Computed values

cubic Ni3MoTi4 (space group No. 229), pair: Mo Ni; a learned potential; ML-potential energy change for the most favourable interchange of two atoms (ML-relaxed cells, not DFT-relaxed) 0.15 eV; ΔE of the lowest-energy other atomic arrangement vs. the reference crystal by machine-learning force field (minimal cells, or any cell if clearly more stable than the reference, MLFF-relaxed and not DFT-relaxed) -8 meV/atom
V6NiGe (space group Pm-3), pair: Ge Ni; a learned potential; ML-potential energy change for the most favourable interchange of two atoms (ML-relaxed cells, not DFT-relaxed) -0.29 eV; ΔE of the lowest-energy other atomic arrangement vs. the reference crystal by machine-learning force field (minimal cells, or any cell if clearly more stable than the reference, MLFF-relaxed and not DFT-relaxed) -20 meV/atom